Calculated properties

Crystal & Symmetry & System & Method & Formation enthalpy [eV] \\
\hline
Ga$_{3}$In$_{3}$P$_{4}$Sb$_{2}$ & P1 & neutral interstitial antimony (Sb$_{\mathrm{i}}$), 36-atom cell, μ$_{i}$ = μ$_{i}$(pure element) & MACE-MPA-0 (machine-learned potential) & 1.22 \\